DFT results

Within DFT (PBEsol), LiC2Se2 (space group C2/m) (remark: without LO-TO splitting) is found to have a highest Γ-point phonon frequency of 1430 cm⁻¹.

Pb3ZnSSe3 (space group Amm2) (pressurized to 2 GPa) was studied in evGW0@r2SCAN, where its calculated Eg^dir equals 0.686 eV.

Within HSE12s, strontium lead copper oxide (Sr3PbCu2O6) (space group P-1) (ordered, space group P-1, 39% unlike pairs) (remark: doubtful: the cell isn't fully relaxed) is found to have a calculated bandgap of 1.53 eV.

Within r2SCAN meta-GGA, Ni2GeO4 (space group Fd-3m) is found to have a maximum atom-resolved spin moment of 1.658 μB and a median photon energy of the optical transitions of 7.854 eV. Experiment gives Ni2GeO4 (Fd-3m) an ordered moment of 2.2 μB (cubic, for Ni, 4.2 K).

Within optB88-vdW, MgIn2HfO6 (space group R-3) (-0.5% uniaxial strain along [1-100]) is found to have an electron effective mass of 0.34 m_0.

Within MACE-MPA-0 (machine-learned potential), lutetium copper nickel germanide (LuCuNiGe2) (space group I-4m2) is found to have a formation energy from the elements of -0.55 eV atom⁻¹.

Within PET-OMat-S (machine-learned potential), Cr3Fe2Co2 intermetallic (space group Cm) is found to have a formation energy from the elements of 0.11 eV atom⁻¹.

ordered Cd0.4Zn0.6Se0.6Te0.4 (space group R3m) was studied in Stillinger-Weber (force field) (remark: without LO-TO splitting), where its highest Γ-point phonon frequency equals 310 cm⁻¹.

Sn2Pb7Si (space group Cm) was studied in DFT-LDA, where its volume per atom equals 36.5 Å3/atom.

Tl2NiCl5 (space group I4mm) was studied in r2SCAN+SOC, where its magnetization M equals 0.12 μ_B/atom.

Within r2SCAN+rVV10, lead mercury sulfide (Pb3Hg2S5) (space group I4/mmm) is found to have a volume per atom of 24.2 Å3/atom.

TaNbN2 (space group Imm2) (-1% biaxial strain in the (001) plane) was studied in WC (remark: doubtful), where its direction-averaged hole mass mh (harmonic mean) equals 0.787 m_0.

Within GW (G0W0@PBEsol), rock-salt RbF is found to have a calculated bandgap of 9.06 eV. As measured, RbF (Fm-3m) has a band gap of 10.3 eV (rock salt, mostly low-temperature values).

ordered Cd0.2Mg0.8Se0.2Te0.8 (space group Imm2) was studied in r2SCAN meta-GGA, where its formation energy from the elements equals -1.02 eV atom⁻¹.

YZrSbO6 (space group P312) was studied in WC (remark: doubtful: it includes the strain energy of another functional's geometry), where its formation energy from the elements equals -2.68 eV atom⁻¹.

barium iron oxide (Ba2Fe2O5) (space group P4/mmm) (↑↓↑↓ spin order) was studied in r2SCAN meta-GGA, where its calculated bandgap equals 0.78 eV.